First-principles data

TiSnS3Se in P3m1, neutral Se vacancy, 24-atom cell, from the pure elements / PBE+D3(BJ) / ΔEf 2.35 eV
boron nitride in Cmc21, No. 36, neutral Vac(N) defect, in-plane strain: -3% biaxial, plane: (10-10), cell size: 32 atoms, μ_N at the N-rich limit / DFT (PBE) (remark: doubtful: it includes the strain energy of another functional's geometry) / ΔEf 7.27 eV
ZrNbO4 in P-4m2, neutral Zr vacancy, 24-atom cell, from the pure elements / r2SCAN meta-GGA / ΔEf 4.85 eV
Hf2Sn2S3Se5 in Pm, neutral S vacancy (site 2 of 3), 24-atom cell, from the pure elements / DFT (PBE) (remark: doubtful: it includes the strain energy of another functional's geometry) / ΔEf 1.23 eV
GeSi3 in P3m1, neutral Si vacancy (next to 4 Si), 72-atom cell, Si-rich / r²SCAN+rVV10 (remark: doubtful) / ΔEf 2.79 eV
ScNbSi4 in I4/mmm, No. 139, neutral C(i) defect, vs. pure elements, 24 atoms/cell / PET-OMat-S (machine-learned potential) / ΔEf 1.69 eV
GeBiSbTe4 in R3m, neutral Te-on-Bi antisite, 28-atom cell, from the pure elements / r²SCAN+rVV10 / ΔEf 1.29 eV
HfSnO4 in Cmmm, No. 65, neutral Vac(Sn) defect, vs. pure elements, 24 atoms/cell / DFT-LDA / ΔEf 12.31 eV
Mg4GeSiO8 in P3m1, neutral Si-on-Mg antisite (site 1 of 2), 28-atom cell, from the pure elements / PW91 (remark: doubtful: it includes the strain energy of another functional's geometry) / ΔEf 5.30 eV
Ga2AlN3 in Imm2, No. 44, neutral Vac(Al) defect, vs. pure elements, 30 atoms/cell / PET-OMat-S (machine-learned potential) / ΔEf 9.19 eV
SrCo2As2 in I4/mmm, No. 139, neutral Vac(As) defect, vs. pure elements, 25 atoms/cell / DFT (PBE) (remark: doubtful: it includes the strain energy of another functional's geometry) / ΔEf 2.70 eV
rhodium(III) fluoride in R-3c, No. 167, neutral Vac(Rh) defect, 32-atom cell, Rh-rich growth conditions / DFT (PBE) / ΔEf 3.40 eV
rubidium hexabromoantimonate(IV) in Fm-3m, No. 225, neutral Br(i) defect, vs. pure elements, 36 atoms/cell / DFT (PBEsol) / ΔEf 0.51 eV
TaMoSe4 in Cm, No. 8, neutral Vac(Se) defect (site 2 of 4), vs. pure elements, 36 atoms/cell / r²SCAN+rVV10 / ΔEf 2.99 eV
aluminium antimonide, neutral Sb(Al) defect, 32-atom cell, Sb-rich growth conditions / DFT-LDA (remark: doubtful: it includes the strain energy of another functional's geometry) / ΔEf 1.31 eV
ordered In0.5Al1.5O3 in R3, No. 146, neutral Vac(O) defect (4-fold site), vs. pure elements, 40 atoms/cell / r2SCAN meta-GGA / ΔEf 5.23 eV
TiSSe in P-3m1, No. 164, neutral Se(S) defect, vs. pure elements, 24 atoms/cell / PET-MAD-S 1.6 (machine-learned potential) (remark: doubtful: it includes the strain energy of another functional's geometry) / ΔEf 0.44 eV
SnSb2Te4 in R-3m, No. 166, neutral Sn(i) defect, vs. pure elements, 28 atoms/cell / rev-vdW-DF2 / ΔEf 1.80 eV
indium(II) telluride in P-6m2, No. 187, neutral Vac(Te) defect (site 1 of 2), 32-atom cell, Te-rich growth conditions / rev-vdW-DF2 (remark: doubtful) / ΔEf 2.16 eV
FePtPd2Ni4 in P4mm, No. 99, neutral Vac(Ni) defect (next to 4 Ni, 4 Pd and 4 Pt), vs. pure elements, 32 atoms/cell / r2SCAN meta-GGA / ΔEf 1.25 eV
MoGeSi in I4mm, neutral Si-on-Mo antisite, 27-atom cell, from the pure elements / DFT-LDA (remark: doubtful: it includes the strain energy of another functional's geometry) / ΔEf 4.63 eV
pyrite-type palladium diselenide, neutral Vac(Pd) defect, 24-atom cell, Se-rich growth conditions / DFT (PBE) / ΔEf -0.01 eV
Ga3AlO6 in R3, neutral O vacancy (site 1 of 2), 40-atom cell, from the pure elements / r2SCAN meta-GGA / ΔEf 5.71 eV
C15 HfZn2, neutral Vac(Hf) defect, 24-atom cell, Zn-rich growth conditions / r2SCAN meta-GGA / ΔEf 0.77 eV
AuMn in Pm-3m, No. 221, neutral Vac(Mn) defect, 32-atom cell, Mn-rich growth conditions / DFT (PBEsol) / ΔEf 0.85 eV
YAl2N3 in Cmc21, No. 36, neutral Vac(N) defect (3-fold site), vs. pure elements, 36 atoms/cell / DFT (PBEsol) / ΔEf 4.64 eV
YSc3InN5 in Cm, No. 8, neutral Vac(N) defect (next to 1 In and 5 Sc), vs. pure elements, 30 atoms/cell / SevenNet-0 (machine-learned potential) / ΔEf 3.51 eV
Sb2SeTe2, neutral Te(Se) defect in a sheet, vs. pure elements, 35 atoms/cell / MACE-MPA-0 (machine-learned potential) / ΔEf 0.11 eV
ordered Mg0.5Zn0.5O in R3m, No. 160, neutral O(i) defect, vs. pure elements, 28 atoms/cell / r2SCAN meta-GGA / ΔEf 1.54 eV
Janus PtSSe, neutral S(Se) defect, vs. pure elements, 27 atoms/cell / PBE+D3(BJ) / ΔEf -0.13 eV
lead dichloride in Fm-3m, No. 225, neutral Cu(i) defect, 24-atom cell, Cl-rich growth conditions / MACE-MPA-0 (machine-learned potential) / ΔEf 1.97 eV
fluorite-type lutetium dihydride, neutral H(i) defect, 24-atom cell, H-rich growth conditions / r2SCAN meta-GGA / ΔEf -0.24 eV